Q: What does PET-OMat-S (machine-learned potential) give for phenacite-type Ge3N4 (P63 before optimization)?
A: The relative energy E_rel (reference: P63/m structure) is 0.00 meV per atom.

Task: estimate the AM05 result for β-Si3N4 (P63 before optimization).
Answer: relative energy E_rel (reference: P63/m structure) 0.00 meV per atom

Task: estimate the PBE result for Si3Sb4 (Fd-3m, No. 227).
Answer: relative energy E_rel (reference: P63/m structure) -9.83 meV per atom